Computed values

When cubic Li2AgCd (F-43m) is calculated with PBEsol, the lattice constant a is 6.460 Å, the density is 5.770 g/cm³, the mean distance to the nearest neighbour is 2.797 Å and the shortest distance between two atoms is 2.797 Å.
We ran PET-OMAD-S (machine-learned potential) on RbKS3 (Cmc21) and found that its energy of formation is -0.84 eV per atom.
We ran PBEsol on a neutral P-on-Ga antisite (site 2 of 3) in Ga3Al2P5 (Cm) (30-atom cell) (remark: doubtful) and found that its net spin moment of the cell is 0.112 μB and its largest spin moment on one atom is 0.013 μB.
We ran PBEsol on a neutral Al-site vacancy (site 2 of 2) in trigonal GaAl2As3 (P3m1) (24 atoms per supercell, pure elements as reference) (remark: doubtful) and found that its defect formation energy is 3.64 eV.